Calculated properties

| Compound | Symmetry | Method | Theoretical band-gap energy [eV] |
|---|---|---|---|
| Lu4Nb3O12(AsO4) | P-4 | G0W0 with spin-orbit coupling | 5.87 |
| pyrochlore yttrium dititanate | #227 | an optimally tuned hybrid with spin-orbit coupling | 4.84 |
| Li$_{2}$CeBr$_{4}$Cl$_{2}$ | #12 | HSE | 2.21 |
| tantalum dioxide bromide (TaO$_{2}$Br) | #63 | HSE | 2.80 |
| LiAgAs$_{2}$Te$_{4}$ | #11 | r2SCAN+rVV10 | 0.68 |
| LaTa$_{2}$O$_{5}$N | #123 | r²SCAN | 1.35 |
| potassium acid carbonate (KHCO$_{3}$) | #14 | HSE | 7.20 |
| Bi2Br3Cl3 | P-3 | an optimally tuned hybrid with spin-orbit coupling | 3.84 |